Computed values

1. pyridine adsorbed on hydroxylated monoclinic HfO2(001), with 7.6 bridging OH per nm², coverage 0.95 per nm², intact: RPA+rSE@PBEsol//r2SCAN+rVV10 (remark: not checked against measurements) adsorption energy, defined as E(adsorbate/surface) − E(surface) − E(free adsorbate) -1.13 eV
2. bare Mo(110) substrate, ordered monolayer of the sulfonic acid C12H26O3S (R-SO3H → RSO3* + ½ H2, R = dodecyl): rev-vdW-DF2 (remark: this kind of calculation missed its lab check) most stable coverage by energy per molecule (among 3.58, 4.09 and 4.77) 4.77 molecules/nm²
3. GaAs (F-43m), antiphase boundary on (110), after sliding sideways from the ideal structure, under 3% tensile strain along the plane's normal, counting the work against that constant stress: PBEsol on r2SCAN geometries (remark: not checked against measurements) fault energy per unit area 403 mJ/m²
4. RuAl (Pm-3m), C trapped at a vacancy of Ru, C next to 2 Al and 3 Ru, including the vacancy's formation, C taken from CH4 with release of H2, removed Ru referred to the pure element: r2SCAN+rVV10 on rescaled r2SCAN geometries (remark: not checked against measurements; a site further from the vacancy may bind it more) energy of solution ΔE_sol (ZPE not included) 4.30 eV, dissolution energy with r2SCAN zero-point correction 3.76 eV